Simulation summary

compound  theory  remark  result
Rb2S3 (010) (Cmc21) on an AlGa3N4 (010) (Cm) [wurtzite (11-20)] substrate  r2SCAN+rVV10  -  work of separation 0.969 J/m²; shortest distance across 1.72 Å; interface dipole -0.206 eV
AgCuS (110) (Cmcm) on a Si (110) (Fd-3m) substrate, coincidence cell 2  r2SCAN+rVV10  -  work of separation 1.67 J/m²; shortest distance across 2.25 Å; interface dipole -0.461 eV
Cu3Au(111) on YAlO3(100) (orthorhombic perovskite structure)  r2SCAN+rVV10  this method failed a lab check: a work of adhesion's change between two substrates  work of separation 1.07 J/m²; work of adhesion (at most twice the metal's surface energy) 1.07 J/m²; contact angle 110 degrees
HfMo2 (100) (Fd-3m) on a CoGe (001) (C2/m) substrate  r2SCAN+rVV10  -  work of separation 5.20 J/m²; shortest distance across 2.43 Å; contact potential -0.236 eV
SrHBr (001) (P4/nmm) on an Al4C3 (0001) (R-3m) substrate  r2SCAN+rVV10  -  work of separation 0.271 J/m²; shortest distance across 3.19 Å; interface dipole -0.0930 eV
Ibam SiS2(100) on R-3m Sb2Te3(0001)  r2SCAN+rVV10  -  work of separation 0.136 J/m²; shortest distance across 3.74 Å; interface dipole -0.0608 eV
TiO (20-1) (C2/m) on a CuAl (001) (C2/m) substrate  r2SCAN+rVV10  -  work of separation 2.92 J/m²; shortest distance across 2.03 Å; contact potential -1.52 eV
P63/m Nb3Te4(10-10) on I41/amd Sn(110)  r2SCAN+rVV10  -  work of separation 1.10 J/m²; shortest distance across 2.83 Å; contact potential -0.838 eV
ScVO4 (100) (I41/amd) on a SnO2 (110) (P42/mnm) substrate  r2SCAN+rVV10  -  work of separation 1.60 J/m²; shortest distance across 2.00 Å; interface dipole -0.412 eV
CuGaS2 (101) (I-42d) on a GaS (0001) (P63/mmc) substrate  r2SCAN+rVV10  -  work of separation 0.177 J/m²; shortest distance across 2.33 Å; interface dipole 0.722 eV
Ni3Se2 (01-12) (R32) on a BAs (110) (F-43m) substrate  r2SCAN+rVV10  this method failed a lab check: work of separation  work of separation 1.34 J/m²
TaO2 (100) (P42/mnm) on a GeSe (100) (Pnma) substrate  r2SCAN+rVV10  this method failed a lab check: work of separation  work of separation 0.392 J/m²
Sr2PdO3 (001) (Immm) on a Si3Ge (112) (P-4m2) [diamond structure (110)] substrate  r2SCAN+rVV10  -  work of separation 1.03 J/m²; shortest distance across 1.62 Å; interface dipole -2.44 eV
Pm-3m CoGa(110) on Pm-3m NbIr3(110)  r2SCAN+rVV10  -  work of separation 4.68 J/m²; shortest distance across 2.56 Å; contact potential 0.367 eV
Ti6Ge5 (110) (Ibam) on a V2AlC (0001) (P63/mmc) substrate  r2SCAN+rVV10  -  work of separation 4.51 J/m²; shortest distance across 2.37 Å; contact potential -0.427 eV
HfTe2 (0001) (P-3m1) on a Ti3SiC2 (0001) (P63/mmc) substrate  r2SCAN+rVV10  -  work of separation 1.81 J/m²; shortest distance across 2.69 Å; contact potential 0.117 eV